Task: estimate the rev-vdW-DF2 result for Ta(NH2)Cp2 adsorbed on N-terminated ε-TaN(10-11).
Answer: closest Ta(ads)–N(surf) contact 2.10 Å, d$_{min}$(Ta_ads-Ta_surf) 2.88 Å, closest C(ads)–Ta(surf) contact 2.36 Å, closest H(ads)–Ta(surf) contact 2.11 Å, closest N(ads)–Ta(surf) contact 2.17 Å and r$_{max}$(Ta–C), adsorbate-internal bonds 2.47 Å